With PBEsol, we obtain for BaZnSi in P6₃/mmc, hexagonal ((101̄0) biaxial strain, ε = +1.2%) a density of states within about 0.2 eV of the Fermi level of 0.361 states/eV per atom, an energy relative to the unstrained cell of 2.211 meV/atom and a mean in-plane stress, positive in tension of 1.151 GPa.

Calculations on TiMnSb in P4/nmm, tetragonal ([001], [100] shear strain component = +1.12%) with r2SCAN yield a density of states within about 0.2 eV of the Fermi level of 0.455 states/eV per atom, an energy relative to the unstrained cell of 0.202 meV/atom and a shear stress of 0.333 GPa.

Calculations on Sc₅Co₄Ge in P4/mmm, tetragonal with HSE06 yield a density of states within about 0.2 eV of the Fermi level of 0.286 states/eV per atom, a spin polarisation near the Fermi level of 5.44 % and a largest spin moment on one atom of 1.659 μB.

With r2SCAN, we obtain for Sc₂InSe in R3m, rhombohedral (at the lattice parameters of Sc₂InS) a density of states within about 0.2 eV of the Fermi level of 0.577 states/eV per atom and a mean Fermi velocity of 3.684 10⁵ m/s.